amorphous InGaZnO₄ cooled from the melt at 3 K/ps, O atom (of a hydroxyl; neighbours Ga at 1.88 Å (which has 4 O), Zn at 2.09 Å (4 O), Zn at 2.39 Å (4 O); H at 0.974 Å; 0.97 Å from the defect) at interstitial H (charge +1; as a hydroxyl; nearest metals Zn at 2.6 Å, Ga at 2.6 Å, Zn at 2.7 Å, In at 2.8 Å and In at 3.2 Å) / LAK ΔSCF on r2SCAN geometries (remark: a learned potential made the glass; includes a lasting rearrangement of the glass; without the cell's charged background, about 0.2 eV higher per unit of positive charge) / XPS chemical shift ΔEb of the O 1s level relative to its mean in the defect-free film: 1.70 eV
α-quartz SiO₂, Au interstitial, charge 0, spin 1/2, about C1 symmetry, nucleus: O with 2 Si at 1.61 to 1.62 Å, 3.1 Å from the atom with the most spin / DFT-HSE06 (remark: this charge is never the stable one) / principal component of A(¹⁷O) with the smallest absolute value: -8.31 MHz / oxygen-17 hyperfine interaction tensor eigenvalue with the middle absolute value: -8.40 MHz / largest-magnitude principal value of the ¹⁷O hyperfine tensor: -14.1 MHz / core-polarization contribution to the ¹⁷O isotropic hyperfine coupling constant: 1.26 MHz